Computed values

[r2SCAN+rVV10 and PBEsol+U] FeIn2TeSe3 in P1: strongest infrared line = 218 cm-1, strongest infrared line's intensity = 175 km/mol, total infrared intensity = 1089 km/mol, highest polar longitudinal frequency = 240 cm-1
[r²SCAN] SrGa4S7 in Pmn21, no. 31: vibrational free energy (50 K) = 39 meV/atom, vibrational free energy (100 K) = 36 meV/atom, vibrational free energy (200 K) = 19 meV/atom, vibrational free energy (298 K) = -8 meV/atom, vibrational free energy (600 K) = -132 meV/atom, vibrational free energy (1000 K) = -354 meV/atom
[HSE06 with spin–orbit coupling] HgCd2S3 in Cmc21, no. 36: undoped carriers of each sign (900 K) = 1.6e+15 per cm³
[r²SCAN] LaNi2Al5 in Immm, no. 71: electron phonon coupling lambda = 0.25, three lowest branches share of lambda = 27 %, superconducting temperature = 0.00 K, superconducting temperature anisotropic = 0.00 K, Sommerfeld coefficient with phonon enhancement = 7.3 mJ/(K² mol of formula units), states of both spins at Fermi level = 0.31 per eV per atom
[HSE] Cu2CdGeSe2S2 in C2, no. 5: electronic permittivity = 7.51, refractive index = 2.74, birefringence = 0.094, reflectance below the gap = 0.217, electronic polarisability = 27.9 Å³ per formula unit
[r²SCAN] YTiSbO6 in P312, no. 149, calculated at 300 K: median free path (heat carriers) = 41 nm, median speed (heat carriers) = 3.4 km/s, median lifetime (heat carriers) = 11 ps
[r²SCAN] GdLuO3 in Pnma, no. 62: highest mode slope = 4.2 cm-1/GPa, highest mode Gruneisen parameter = 1.03, least Gruneisen parameter of modes from 50 cm-1 = -5.3, bulk modulus = 157 GPa
[r²SCAN] Sr6GaN5 in P63/mcm, no. 193: mean linear thermal expansion (1000 K) = 13.4 ppm/K
[r²SCAN] TaPt3 in Pmmn: root mean square Fermi speed = 0.42 ×10⁶ m/s, coupling weighted logarithmic mean phonon energy = 13 meV, coupling weighted root mean square phonon energy = 14 meV, lambda times mean square phonon energy = 88 meV², phonon energy below which half of lambda lies = 13 meV, highest phonon energy = 23 meV
[r²SCAN] Pd3Ag2S in P4132, no. 213: rms displacement along one axis at 0 K (Pd) = 0.044 Å, rms displacement along one axis at 0 K (Ag) = 0.044 Å, rms displacement along one axis at 0 K (S) = 0.047 Å
[r²SCAN] SrRu2O6 in P-31m, no. 162: highest mode slope = 3.8 cm-1/GPa, highest mode Gruneisen parameter = 0.53, least Gruneisen parameter of modes from 50 cm-1 = -0.3, bulk modulus = 92 GPa
[r2SCAN+U] ScSnMoO6 in P42nm: energy above hull = 28 meV/atom, density = 5.57 g/cm³, formation energy with spin-orbit coupling = -2.507 eV/atom